{"formula": "a-InGaZnO4 model prepared by cooling at 3 K/ps", "case": "O atom (bonded to 1 In, 1 Ga and 1 Zn; 2.90 Å from the defect) at an O vacancy (charge 0; the missing O was bonded to 1 In, 1 Ga and 2 Zn; nearest metals Zn at 1.4 Å, Zn at 1.7 Å, In at 2.3 Å, Ga at 2.7 Å and Ga at 3.1 Å)", "xc": "LAK on r²SCAN geometries", "remark": "such values missed their lab check; a learned potential made the glass; includes a lasting rearrangement of the glass", "¹⁷O QCC (C_Q) [MHz]": -4.10}
{"formula": "monoclinic HfO2", "sg": "P21/c", "case": "Os on Hf's site, net spin 3 μB at charge +1 and 2 μB at charge 0", "xc": "HISS", "remark": "from an extrapolated curve; such barriers missed their lab check, and real ones can be far lower", "classical electron trapping barrier from configuration-coordinate potential energy curves, defect charge +1 before capture [eV]": 1.97}
{"formula": "non-crystalline In-Zn oxide of metal composition In:Zn = 1:1", "case": "Zn atom (bonded to 5 O; to 4 O without the defect; 2.78 Å from the defect) at interstitial H (charge +1; as a hydroxyl; nearest metals In at 2.5 Å, In at 2.7 Å, In at 2.7 Å, Zn at 2.8 Å and Zn at 2.9 Å)", "xc": "HSE06 on r²SCAN geometries", "remark": "such values missed their lab check; a learned potential made the glass; includes a lasting rearrangement of the glass", "⁶⁷Zn quadrupole coupling constant (C_Q) [MHz]": 22.3}
{"formula": "Zn and Zr co-doped wurtzite GaN (12.5% and 12.5% of cation sites, respectively)", "case": "stress-free, one quasi-random Ga36Zn6Zr6N48 cell, single domain", "xc": "r²SCAN+rVV10", "remark": "not checked against measurements", "piezoelectric stress coefficient e33 [C/m²]": 1.69, "piezoelectric stress coefficient e31 [C/m²]": -0.61, "piezoelectric stress coefficient e15 [C/m²]": -0.29, "e31,f piezoelectric coefficient of a substrate-clamped film [C/m²]": -1.29}
{"formula": "monoclinic ScAl7N8", "sg": "Cm, #8", "case": "Be substitutional on Al, an ordered alloy, on the 2a site with 4 N neighbours at a mean 1.91 Å", "xc": "r²SCAN with HSE06 band edges + a polaron self-interaction correction", "remark": "the host's gap may be too narrow; this method missed its lab check", "trap level Et − Ev (0/−1) [eV]": 1.61, "trap depth Ec − Et (0/−1) [eV]": 3.73}
{"formula": "SiMe3(OMe) adsorbed on dried amorphous SiO2, with strained, exposed Si and 1.4 free OH per nm²", "case": "coverage 0.69 per nm², intact", "xc": "r²SCAN+rVV10", "remark": "one small patch, and a learned potential made the glass; the surface is metastable, as it has a lower form", "min. d(O–Si), adsorbate O to surface Si [Å]": 1.81, "largest change in Si-O bond length on adsorption [Å]": 0.098, "largest change in C-O bond length on adsorption [Å]": 0.055, "largest change in Si-C bond length on adsorption [Å]": -0.019}
{"formula": "gas-phase protolysis Ru(C2H5)Cp(CO)2 + HCl → RuCpCl(CO)2 + C2H6", "xc": "r²SCAN-D4//ωB97X-D3(BJ)", "remark": "the same calculation in ωB97M-V missed its lab check on activation energies; one step's saddle wasn't found in DFT", "ΔHTS (298 K, singlet, step 1 of 2, vs. separated reactants) [kJ mol⁻¹]": 73.0}
{"formula": "Al-site Ru at the [001] symmetric tilt Σ5 (210) boundary in the L1₂ intermetallic Al3Sc", "case": "one solute atom per 1.12 nm²", "xc": "RPBE", "remark": "not checked against measurements", "Rice-Wang change in cleavage work per impurity atom (negative when embrittling), impurity left in place on cleavage [eV]": 1.86}
{"formula": "polar Pca2₁ Hf0.5Zr0.5O2 containing Be on 3.12% of cation sites together with compensating O-site vacancies on 1.56% of O sites", "case": "(111) film at -2% biaxial strain, one quasi-random Zr16Hf15BeO63 cell", "xc": "r²SCAN", "remark": "not checked against measurements", "unit-cell edge length a [Å]": 5.224, "b-axis lattice parameter [Å]": 5.013, "c [Å]": 5.055}
{"formula": "gaseous Ti(NMe2)(OH)", "case": "name: (dimethylamido)(hydroxo)titanium", "xc": "binary-encounter-Bethe (BEB) theory on Hartree-Fock orbitals with an ωB97M-V threshold", "remark": "not checked against measurements; Hartree-Fock's electronic state may differ from DFT's", "total ionisation cross section σ_ion for 50 eV electrons [Å²]": 12.5, "total ionisation cross section σ_ion for 70 eV electrons [Å²]": 13.4, "total ionisation cross section σ_ion for 100 eV electrons [Å²]": 13.2, "total ionisation cross section σ_ion for 200 eV electrons [Å²]": 10.8, "total ionisation cross section σ_ion for 500 eV electrons [Å²]": 6.48, "total ionisation cross section σ_ion for 1000 eV electrons [Å²]": 3.97}
{"formula": "orthorhombic Pbca (antipolar) Hf0.5Zr0.5O2 doped with Al at a 6.25% cation-site fraction and O-deficient through 1.56% compensating and 1.56% uncompensated O-site vacancies", "case": "stress-free, one quasi-random Hf15Zr15Al2O62 cell", "xc": "GGA-PBEsol", "remark": "not checked against measurements", "energy relative to the polar orthorhombic Pca2_1 phase [meV per formula unit]": 7.1}
{"formula": "van der Waals heterostructure of monolayer MoSe2 on polar monolayer Ga2Se3 (α-In2Se3 structure)", "case": "2×2 on √3×√3 cells, rotated by 30°, the polar layer strained to fit, the polar layer's dipole towards MoSe2, which lies on its fourfold side", "xc": "HSE06 on r²SCAN+rVV10 geometries", "remark": "not checked against measurements", "valence band maximum relative to the vacuum above (at 0.50 of the way from Γ to K in the supercell's folded zone) [eV]": -5.440, "proportion of the valence-band-edge state localised in layer 1 from the bottom [%]": 100, "proportion of the valence-band-edge state localised in layer 2 from the bottom [%]": 0.00, "conduction band minimum relative to the vacuum above (at K in the supercell's folded zone) [eV]": -3.803, "contribution of layer 1 from the bottom to the conduction band minimum [%]": 0.00, "contribution of layer 2 from the bottom to the conduction band minimum [%]": 100}
{"formula": "trigonal Te", "sg": "P3_121, #152", "case": "substitutional N dopant", "xc": "DD-RSH-CAM", "remark": "this method missed its lab check", "max. stable charge state q [e]": 0.00, "q_min (lowest stable charge state) [e]": -1}
{"formula": "hydroxylated m-ZrO2(-111) surface (4.5 bridging OH/nm²)", "case": "bis(ethylcyclopentadienyl)ruthenium adsorbed, 1.33 nm² cell, gas at 10 Pa", "xc": "transition-state theory on r²SCAN+rVV10", "remark": "not checked against measurements", "base-10 logarithm of the equilibrium fractional coverage of the intact adsorbate at 250 °C, without reactions": -4.2}
{"formula": "H-passivated Ge(001)-(2×1)", "case": "reaction BCl3(g) + H* → BCl2* + HCl(g) (exchange with a surface group; the two bonds swap partners) at a surface Ge atom, 2.56 nm² cell", "xc": "HSE06-D3(BJ)//r²SCAN+rVV10", "remark": "not checked against measurements", "adsorption energy before reaction (negative if bound) [eV]": -0.43, "reaction energy ΔE, separated reactants → separated products [eV]": 0.37, "ΔE_rxn from the separated reactants to the adsorbed products, prior to desorption [eV]": 0.14, "E_des (product) [eV]": 0.22}
{"formula": "reaction AlH2(Me-amd)* → AlH(Me-amd)* + H* on Al/Co-terminated CoAl(110)", "case": "Me-amd: N,N'-dimethylacetamidinate", "xc": "RPBE//rev-vdW-DF2", "forward activation barrier from the adsorbed reactant [eV]": 0.04, "Ea,app (from the gas-phase reactant) [eV]": -2.78}
{"formula": "amorphous Al2O3 with 7.2 OH per nm²", "case": "reaction Mo(CO)6 → Mo(CO)5* + CO at a full inhibitor layer of (dimethylamino)dimethyl(octyl)silane (bound by SiMe2(nOct)(NMe2) + H* → SiC10H23* + C2H7N; 2.7 per nm²), less one molecule per cell,, 1.11 nm² cell", "xc": "ωB97M-V//r²SCAN+rVV10", "remark": "not checked against measurements; an unconfirmed saddle; one patch of a glass that a learned potential made; the slab has a lower form", "ΔE‡ relative to the separated reactants [eV]": 1.07, "reaction barrier from the adsorbed state [eV]": 1.68}
{"formula": "an isolated pair of neutral Si and Sc atoms", "case": "lowest electronic state found, relative to the separate atoms", "xc": "scalar-relativistic r²SCAN", "remark": "not checked against measurements", "two-body interaction energy at 0.45 Å separation [eV]": 909.1, "two-body interaction energy at 0.5 Å separation [eV]": 675.5, "two-body interaction energy at 0.6 Å separation [eV]": 403.3, "two-body interaction energy at 0.7 Å separation [eV]": 262.8, "two-body interaction energy at 0.8 Å separation [eV]": 177.7, "two-body interaction energy at 0.9 Å separation [eV]": 117.2}
{"formula": "bare CoSi2(111), ending in a Si-Co-Si trilayer", "case": "B atom (in B2H5; bonded to 3 H and B, and to Si and Co of the surface) of reacted B2H6 (split into B2H5 (on Co and Si) and H (on Co)), coverage 0.91 per nm²", "xc": "r²SCAN ΔSCF on r²SCAN+rVV10 geometries", "remark": "not checked against measurements; other products may be lower", "EB(B 1s) + Φ(adsorbate-free surface) − EB(B 1s, B bonded to 4 H and B in B2H6 gas) [eV]": -1.86, "initial-state part of the B 1s XPS chemical shift relative to boron with 4 H and one B as bonded neighbors in B2H6 vapor (work function of the surface before adsorption added) [eV]": 1.99, "core-hole screening contribution to the B 1s XPS shift from B coordinated to 4 H and B in B2H6 vapor with the pre-adsorption surface work function added [eV]": -3.85}
{"formula": "orthorhombic CaPdCd", "sg": "Pnma, #62", "case": "r2SCAN structure, axes b < a < c", "xc": "r²SCAN", "vF (Fermi-surface average) [×10⁵ m/s]": 7.18}
{"formula": "reaction Ru(EtCp)(dmpd)* → Ru(dmpd)* + (EtCp)* on Ru(0001) precovered with 5.0 O per nm²", "case": "1.59 nm² cell, dmpd: 2,4-dimethylpentadienyl", "xc": "harmonic transition-state theory on rev-vdW-DF2", "remark": "this method missed its lab check on clean surfaces' barriers; the saddle is mainly another motion than the bond's breaking; may be too fast, as any rise to the separated fragments isn't counted", "log10 of the forward rate constant in s⁻¹ at 200 °C": -6.4, "log10 of the forward rate constant in s⁻¹ at 300 °C": -3.0, "log10 of the forward rate constant in s⁻¹ at 400 °C": -0.6, "log10 of the unblocked reaction probability per gas-surface encounter at 300 °C (no blocking by the layer)": -7.2}
{"formula": "a-InGaZnO (In:Ga:Zn = 2:2:1)", "case": "O atom (bonded to 2 In and 1 Ga; 2.67 Å from the defect) at interstitial H (charge -1; as H on metal; nearest metals Ga at 1.5 Å, Ga at 2.5 Å, In at 2.6 Å, In at 3.0 Å and In at 3.1 Å)", "xc": "r²SCAN", "remark": "not checked against measurements; a learned potential made the glass; usually not the lowest form at this charge; includes a lasting rearrangement of the glass; without the cell's charged background, about 0.2 eV higher per unit of positive charge; with the core hole its sign may differ", "initial-state O 1s core-level binding energy shift relative to the O average in the defect-free film [eV]": -0.22, "defect-induced initial-state shift in the O 1s binding energy of the same atom [eV]": -0.07}
{"formula": "formation of the CH2FCF2⁺/F⁻ ion pair in electron collisions with free CH2FCF3 molecules", "case": "parent molecule: 1,1,1,2-tetrafluoroethane", "xc": "CCSD(T)//ωB97X-D3(BJ)", "remark": "not checked against measurements", "Eth (thermochemical, 0 K) [eV]": 10.37}
{"formula": "cubic TiN", "sg": "Fm-3m, #225", "case": "interstitial Ag diffusion", "xc": "r²SCAN", "Bader charge of Ag in the lowest-energy configuration [e]": 0.30, "m_Ag, lowest-energy state [μB]": 0.0, "relaxation volume Ω_rel of the lowest-energy state [Å3]": 27.4, "minimum Ag-N distance in the ground state [Å]": 2.07, "minimum Ag-Ti distance in the ground state [Å]": 2.29}